First-principles data

We ran GFN1-xTB (tight binding) on CuPt-ordered Ga0.5Al0.5As ([0001] axis strained by +3%, remaining dimensions unchanged) and found that its energy relative to the unstrained cell is 6.768 meV/atom and its uniaxial stress, positive in tension is 3.050 GPa.